pristine iridium (111) substrate, C atom (in C3NiO3; bonded to O and Ni) of the adsorbed product of the step Ni(CO)4 → Ni(CO)3* + CO*, 0.98 nm⁻² coverage by r2SCAN ΔSCF on r2SCAN+rVV10 geometries (remark: its lab check passed, but had no case like this; the product may have lower forms) -> core-level C 1s binding energy (from the Fermi level, calibrated to one measured line) 285.83 eV